Calculated properties

CrCuTe₄ (P2/m, #10), (100)-plane biaxial strain: +3%, cell clamped out of plane by GGA-PBEsol => net magnetic moment 0.43 μB per atom
Ge₂LaPtSn (I4mm, #107) by AM05 => volume 21.7 Å³ per atom
CdCu₂Se₃SnTe (Cm, #8) by GGA-PBEsol => lowest optical phonon at the zone centre (negative if imaginary) 44.33 cm⁻¹
hafnium silicate (HfSiO₄) (I4₁/amd, #141), under biaxial strain of +3% in the (001) plane by HSE06 hybrid DFT => theoretical band gap 6.88 eV [experiment: unstrained HfSiO4 (amorphous): band gap 6.0 eV]
Sn3NO4F3 (R3) by HSE06 hybrid DFT => mean electron effective mass 1.82 electron masses
CdHg₅Se₂Te₄ (C2, #5) by r2SCAN meta-GGA => formation energy -0.28 eV per atom
antiperovskite Sr3PbO (Pm-3m), +1% biaxial strain in the (110) plane by r2SCAN+rVV10 => theoretical band gap 0.00 eV
NaAuS (Cmcm) by WC => theoretical smallest direct gap 2.193 eV